Crystal & Space group & Theory & Result \\
\hline
tetragonal Zr5TiIn4 intermetallic & P4/mmm, no. 123 & DFT-r2SCAN & 11 component of the elastic stiffness tensor in Voigt notation 167 GPa; 12 component of the elastic stiffness tensor in Voigt notation 51.4 GPa; 13 component of the elastic stiffness tensor in Voigt notation 79.8 GPa; 33 component of the elastic stiffness tensor in Voigt notation 140 GPa; 44 component of the elastic stiffness tensor in Voigt notation 78.3 GPa; 66 component of the elastic stiffness tensor in Voigt notation 15.1 GPa \\
Y2CuGa3 & Pmm2 & DFT-r2SCAN & 44 component of the elastic stiffness tensor in Voigt notation 70.0 GPa; 55 component of the elastic stiffness tensor in Voigt notation 64.2 GPa; 66 component of the elastic stiffness tensor in Voigt notation 64.5 GPa \\
monoclinic scandium hafnium zirconium nitride (Sc2HfZr3N6) & C2/m, no. 12 & DFT-r2SCAN & 46 component of the elastic stiffness tensor in Voigt notation 21.1 GPa \\
Bi3AsTe2 & C2/c & r2SCAN+rVV10 & 46 component of the elastic stiffness tensor in Voigt notation 21.1 GPa \\
monoclinic strontium tungstate (SrWO4) & P21/c, no. 14 & DFT-r2SCAN & 44 component of the elastic stiffness tensor in Voigt notation 23.0 GPa; 55 component of the elastic stiffness tensor in Voigt notation 12.0 GPa; 66 component of the elastic stiffness tensor in Voigt notation 17.6 GPa; 15 component of the elastic stiffness tensor in Voigt notation 4.2 GPa; 25 component of the elastic stiffness tensor in Voigt notation -2.0 GPa; 35 component of the elastic stiffness tensor in Voigt notation 0.9 GPa \\
Rh2PtGe4 & C2/m & DFT-r2SCAN & 11 component of the elastic stiffness tensor in Voigt notation 317 GPa; 12 component of the elastic stiffness tensor in Voigt notation 109 GPa; 13 component of the elastic stiffness tensor in Voigt notation 102 GPa; 22 component of the elastic stiffness tensor in Voigt notation 144 GPa; 23 component of the elastic stiffness tensor in Voigt notation 118 GPa; 33 component of the elastic stiffness tensor in Voigt notation 234 GPa \\
cubic Ba2MgTeO6 & Fm-3m, no. 225 & DFT-r2SCAN & 11 component of the elastic stiffness tensor in Voigt notation 199 GPa; 12 component of the elastic stiffness tensor in Voigt notation 89.4 GPa; 44 component of the elastic stiffness tensor in Voigt notation 102 GPa \\
monoclinic Y6SnAs2Te3 & C2/m, no. 12 & r2SCAN+rVV10 & 46 component of the elastic stiffness tensor in Voigt notation -9.0 GPa \\
monoclinic Ni(NH3)2Br2 & C2/m, no. 12 & r2SCAN+U+rVV10 & 46 component of the elastic stiffness tensor in Voigt notation 3.2 GPa \\
MgNb2Ru3 & P4/mmm & DFT-r2SCAN & 11 component of the elastic stiffness tensor in Voigt notation 351 GPa; 12 component of the elastic stiffness tensor in Voigt notation 139 GPa; 13 component of the elastic stiffness tensor in Voigt notation 91.1 GPa; 33 component of the elastic stiffness tensor in Voigt notation 285 GPa; 44 component of the elastic stiffness tensor in Voigt notation 82.3 GPa; 66 component of the elastic stiffness tensor in Voigt notation 106 GPa \\
tetragonal MgAg9In2 intermetallic & P4/mmm, no. 123 & DFT-r2SCAN & 11 component of the elastic stiffness tensor in Voigt notation 106 GPa; 12 component of the elastic stiffness tensor in Voigt notation 82.3 GPa; 13 component of the elastic stiffness tensor in Voigt notation 85.4 GPa; 33 component of the elastic stiffness tensor in Voigt notation 102 GPa; 44 component of the elastic stiffness tensor in Voigt notation 47.6 GPa; 66 component of the elastic stiffness tensor in Voigt notation 39.2 GPa \\
triclinic C26H20Mn2N4O12P2 & P-1, no. 2 & r2SCAN+rVV10 & 24 component of the elastic stiffness tensor in Voigt notation 1.6 GPa; 25 component of the elastic stiffness tensor in Voigt notation -2.4 GPa; 26 component of the elastic stiffness tensor in Voigt notation -1.7 GPa; 34 component of the elastic stiffness tensor in Voigt notation -0.3 GPa; 35 component of the elastic stiffness tensor in Voigt notation -7.4 GPa; 36 component of the elastic stiffness tensor in Voigt notation 2.0 GPa \\
triclinic magnesium iron oxide (Mg10FeO11) & P-1, no. 2 & r2SCAN+U & 11 component of the elastic stiffness tensor in Voigt notation 342 GPa; 12 component of the elastic stiffness tensor in Voigt notation 77.2 GPa; 13 component of the elastic stiffness tensor in Voigt notation 80.6 GPa; 22 component of the elastic stiffness tensor in Voigt notation 324 GPa; 23 component of the elastic stiffness tensor in Voigt notation 95.9 GPa; 33 component of the elastic stiffness tensor in Voigt notation 337 GPa \\
La4ZnGaN & Cmcm & DFT-r2SCAN & 44 component of the elastic stiffness tensor in Voigt notation 17.2 GPa; 55 component of the elastic stiffness tensor in Voigt notation 43.1 GPa; 66 component of the elastic stiffness tensor in Voigt notation 17.1 GPa \\
orthorhombic rhodium gallium boride (Rh5GaB2) & Immm, no. 71 & DFT-r2SCAN & 44 component of the elastic stiffness tensor in Voigt notation 96.6 GPa; 55 component of the elastic stiffness tensor in Voigt notation 111 GPa; 66 component of the elastic stiffness tensor in Voigt notation 58.6 GPa \\
Hf2Pd3Pt3 & Pmmm & DFT-r2SCAN & 11 component of the elastic stiffness tensor in Voigt notation 336 GPa; 12 component of the elastic stiffness tensor in Voigt notation 161 GPa; 13 component of the elastic stiffness tensor in Voigt notation 176 GPa; 22 component of the elastic stiffness tensor in Voigt notation 332 GPa; 23 component of the elastic stiffness tensor in Voigt notation 167 GPa; 33 component of the elastic stiffness tensor in Voigt notation 335 GPa \\
high-temperature clinoenstatite (magnesium metasilicate) & - & DFT-r2SCAN & 44 component of the elastic stiffness tensor in Voigt notation 83.2 GPa; 55 component of the elastic stiffness tensor in Voigt notation 80.6 GPa; 66 component of the elastic stiffness tensor in Voigt notation 69.3 GPa; 15 component of the elastic stiffness tensor in Voigt notation 33.6 GPa; 25 component of the elastic stiffness tensor in Voigt notation 3.0 GPa; 35 component of the elastic stiffness tensor in Voigt notation -2.0 GPa \\
Sn2Sb2Te5 & P-3m1 & r2SCAN+rVV10 & 11 component of the elastic stiffness tensor in Voigt notation 79.5 GPa; 12 component of the elastic stiffness tensor in Voigt notation 19.3 GPa; 13 component of the elastic stiffness tensor in Voigt notation 23.3 GPa; 33 component of the elastic stiffness tensor in Voigt notation 42.4 GPa; 44 component of the elastic stiffness tensor in Voigt notation 30.4 GPa; 14 component of the elastic stiffness tensor in Voigt notation -14.8 GPa \\
Ca2SiS4 & Fddd & DFT-r2SCAN & 44 component of the elastic stiffness tensor in Voigt notation 13.5 GPa; 55 component of the elastic stiffness tensor in Voigt notation 20.7 GPa; 66 component of the elastic stiffness tensor in Voigt notation 20.5 GPa \\
cubic Mo6GaAl intermetallic & Pm-3, no. 200 & DFT-r2SCAN & 11 component of the elastic stiffness tensor in Voigt notation 452 GPa; 12 component of the elastic stiffness tensor in Voigt notation 134 GPa; 44 component of the elastic stiffness tensor in Voigt notation 111 GPa \\
orthorhombic Ba3AlSe4Cl & Pnma, no. 62 & r2SCAN+rVV10 & 11 component of the elastic stiffness tensor in Voigt notation 59.9 GPa; 12 component of the elastic stiffness tensor in Voigt notation 26.9 GPa; 13 component of the elastic stiffness tensor in Voigt notation 24.9 GPa; 22 component of the elastic stiffness tensor in Voigt notation 76.7 GPa; 23 component of the elastic stiffness tensor in Voigt notation 29.1 GPa; 33 component of the elastic stiffness tensor in Voigt notation 59.6 GPa \\
La6Ge3I5 & C2/m & r2SCAN+rVV10 & 46 component of the elastic stiffness tensor in Voigt notation -3.9 GPa \\
La6AuSe5 & C2/m & r2SCAN+rVV10 & 46 component of the elastic stiffness tensor in Voigt notation 20.0 GPa \\
monoclinic K(H2SeO3)(HSeO3) & P21/c, no. 14 & r2SCAN+rVV10 & 46 component of the elastic stiffness tensor in Voigt notation 1.7 GPa \\
Hf2(CN2)N2 & P-3m1 & DFT-r2SCAN & 11 component of the elastic stiffness tensor in Voigt notation 236 GPa; 12 component of the elastic stiffness tensor in Voigt notation 166 GPa; 13 component of the elastic stiffness tensor in Voigt notation 117 GPa; 33 component of the elastic stiffness tensor in Voigt notation 345 GPa; 44 component of the elastic stiffness tensor in Voigt notation 14.1 GPa; 14 component of the elastic stiffness tensor in Voigt notation -2.7 GPa \\
GeAsS & Pnna & r2SCAN+rVV10 & 44 component of the elastic stiffness tensor in Voigt notation 9.6 GPa; 55 component of the elastic stiffness tensor in Voigt notation 11.5 GPa; 66 component of the elastic stiffness tensor in Voigt notation 50.3 GPa \\
orthorhombic dititanium oxide (Ti2O) & Cmcm, no. 63 & DFT-r2SCAN & 44 component of the elastic stiffness tensor in Voigt notation 97.4 GPa; 55 component of the elastic stiffness tensor in Voigt notation 75.9 GPa; 66 component of the elastic stiffness tensor in Voigt notation 96.9 GPa \\
orthorhombic scandium gallium boride (Sc2GaB2) & Cmmm, no. 65 & DFT-r2SCAN & 11 component of the elastic stiffness tensor in Voigt notation 336 GPa; 12 component of the elastic stiffness tensor in Voigt notation 58.1 GPa; 13 component of the elastic stiffness tensor in Voigt notation 63.4 GPa; 22 component of the elastic stiffness tensor in Voigt notation 176 GPa; 23 component of the elastic stiffness tensor in Voigt notation 94.1 GPa; 33 component of the elastic stiffness tensor in Voigt notation 232 GPa \\
Pr3NS3 & Pnma & DFT-r2SCAN & 44 component of the elastic stiffness tensor in Voigt notation 41.5 GPa; 55 component of the elastic stiffness tensor in Voigt notation 32.5 GPa; 66 component of the elastic stiffness tensor in Voigt notation 27.2 GPa \\
orthorhombic La3SbSe2 & Immm, no. 71 & r2SCAN+rVV10 & 11 component of the elastic stiffness tensor in Voigt notation 116 GPa; 12 component of the elastic stiffness tensor in Voigt notation 18.0 GPa; 13 component of the elastic stiffness tensor in Voigt notation 71.9 GPa; 22 component of the elastic stiffness tensor in Voigt notation 168 GPa; 23 component of the elastic stiffness tensor in Voigt notation 17.6 GPa; 33 component of the elastic stiffness tensor in Voigt notation 114 GPa \\
orthorhombic aluminum titanium vanadium sulfide (AlTi2V2S8) & Imm2, no. 44 & DFT-r2SCAN & 44 component of the elastic stiffness tensor in Voigt notation 45.7 GPa; 55 component of the elastic stiffness tensor in Voigt notation 45.0 GPa; 66 component of the elastic stiffness tensor in Voigt notation 32.3 GPa \\
hexagonal YHf5 intermetallic & P-62m, no. 189 & DFT-r2SCAN & 11 component of the elastic stiffness tensor in Voigt notation 165 GPa; 12 component of the elastic stiffness tensor in Voigt notation 54.5 GPa; 13 component of the elastic stiffness tensor in Voigt notation 55.3 GPa; 33 component of the elastic stiffness tensor in Voigt notation 175 GPa; 44 component of the elastic stiffness tensor in Voigt notation 53.1 GPa \\